{"compound": "otherwise H-terminated Si(001)-(2×1)", "system": "reaction SiH3CH3(g) → SiH2CH3* + H* (dissociative adsorption) at the two atoms of one dimer (bare Si and bare Si), A = 2.36 nm² per surface cell", "method": "transition-state theory on HSE06-D3(BJ)//r²SCAN+rVV10 with a CCSD(T) cluster correction", "remark": "r2SCAN+rVV10 missed its lab check on barriers", "log10 k_ads→TS (k in s⁻¹) at 800 °C": 10.4, "log10 k_ads→TS (k in s⁻¹) at 1000 °C": 10.6}